niobium(III) nitride (Fm-3m, no. 225), pulled along [100] under a steady isostatic pressure of 8 GPa, otherwise free to deform, stress and strain zeroed after pressurization | r2SCAN (remark: in r2SCAN the structure is unstable, or nearly so, even before it's strained) | true tensile stress (at 15% tensile strain) 35.8 GPa | true tensile stress (at 17.5% tensile strain) 34.9 GPa
trisilicon tetranitride (P31c, no. 159), α-Si3N4-type, tension along [2-1-10] under uniaxial stress | PBEsol | true tensile stress (at 15% tensile strain) 43.3 GPa | true tensile stress (at 17.5% tensile strain) 47.3 GPa | true tensile stress (at 18.1% tensile strain) 47.2 GPa | true tensile stress (at 18.8% tensile strain) 46.2 GPa | true tensile stress (at 19.1% tensile strain) 45.6 GPa | true tensile stress (at 20% tensile strain) 25.9 GPa
boron nitride (P6_3mc, no. 186), wurtzite, uniaxial tension along [0001], all other stress components relaxed | r2SCAN | true tensile stress (at 12.5% tensile strain) 12.8 GPa
copper (Fm-3m, no. 225), ordered alloy formed by replacing 1 out of every 16 Cu atoms with Au, neutral Cu15Au cell with Im-3m symmetry, [110] tension, lateral contraction and shears free to relax | RPBE | true tensile stress (at 10% tensile strain) 3.60 GPa
lithium metatantalate (R3c, no. 161), LiNbO3 prototype, [10-11] tensile loading, all other stresses zero | r2SCAN (remark: past the first instability in r2SCAN) | true tensile stress (at 10% tensile strain) 13.7 GPa
cobalt metal (P6_3/mmc, no. 194), pulled along [0001] under a steady isostatic pressure of 4 GPa, otherwise free to deform, stress and strain zeroed after pressurization | RPBE (remark: past the first instability in PBEsol) | true tensile stress (at 12.5% tensile strain) 29.2 GPa | true tensile stress (at 15% tensile strain) 31.9 GPa | true tensile stress (at 17.5% tensile strain) 33.8 GPa | true tensile stress (at 20% tensile strain) 35.0 GPa | true tensile stress (at 22.5% tensile strain) 35.8 GPa | true tensile stress (at 25% tensile strain) 36.1 GPa
molybdenum (Im-3m, no. 229), ordered alloy formed by replacing 1 out of every 16 Mo atoms with Mn, uncharged Mo15Mn ordered cell, symmetry Pm-3m, pulled along [100] under uniaxial stress | PBEsol (remark: may be of another magnetic state) | true tensile stress (at 1% tensile strain) 3.73 GPa | true tensile stress (at 2.5% tensile strain) 8.76 GPa | true tensile stress (at 5% tensile strain) 15.9 GPa | true tensile stress (at 7.5% tensile strain) 21.6 GPa | true tensile stress (at 10% tensile strain) 25.5 GPa | true tensile stress (at 11.2% tensile strain) 26.5 GPa
TiN (Fm-3m), ordered alloy with Sc on 1 of 8 Ti sites, neutral Ti7ScN8 cell of symmetry Fm-3m, in tension along [100], other stresses relaxed | r2SCAN | true tensile stress (at 1% tensile strain) 5.21 GPa | true tensile stress (at 2.5% tensile strain) 11.8 GPa | true tensile stress (at 5% tensile strain) 20.3 GPa | true tensile stress (at 7.5% tensile strain) 26.5 GPa | true tensile stress (at 10% tensile strain) 30.6 GPa | true tensile stress (at 12.5% tensile strain) 32.7 GPa
metallic silver (Fm-3m, no. 225), tensile axis ∥ [111], all other σij = 0 | PBEsol (remark: past the first instability in r2SCAN) | true tensile stress (at 25% tensile strain) 14.5 GPa | true tensile stress (at 27.5% tensile strain) 13.6 GPa
vanadium(III) nitride (Fm-3m, no. 225), tensile axis ∥ [110], all other σij = 0 | RPBE (remark: in r2SCAN the structure is unstable, or nearly so, even before it's strained) | true tensile stress (at 15% tensile strain) 29.6 GPa | true tensile stress (at 17.5% tensile strain) 34.1 GPa | true tensile stress (at 20% tensile strain) 38.0 GPa | true tensile stress (at 22.5% tensile strain) 41.0 GPa | true tensile stress (at 25% tensile strain) 43.4 GPa | true tensile stress (at 27.5% tensile strain) 45.1 GPa
zirconium(IV) carbide (Fm-3m, no. 225), tensile axis ∥ [100], all other σij = 0 | PBEsol (remark: past the first instability in r2SCAN) | true tensile stress (at 25% tensile strain) 32.5 GPa
HfB2 (P6/mmm), AlB2-type structure, in tension along [0001], other stresses relaxed | r2SCAN | true tensile stress (at 15% tensile strain) 44.8 GPa | true tensile stress (at 17.5% tensile strain) 48.8 GPa | true tensile stress (at 20% tensile strain) 52.0 GPa | true tensile stress (at 22.5% tensile strain) 54.6 GPa | true tensile stress (at 25% tensile strain) 56.7 GPa | true tensile stress (at 27.5% tensile strain) 58.0 GPa
elemental ruthenium (P6_3/mmc, no. 194), ordered alloy formed by replacing 1 out of every 16 Ru atoms with Hf, charge-neutral Ru15Hf cell with P-6m2 symmetry, under [0001] uniaxial tensile stress, remaining stresses zero | PBEsol | true tensile stress (at 1% tensile strain) 5.14 GPa | true tensile stress (at 2.5% tensile strain) 12.3 GPa | true tensile stress (at 5% tensile strain) 22.5 GPa | true tensile stress (at 7.5% tensile strain) 30.8 GPa | true tensile stress (at 10% tensile strain) 35.8 GPa | true tensile stress (at 12.5% tensile strain) 36.7 GPa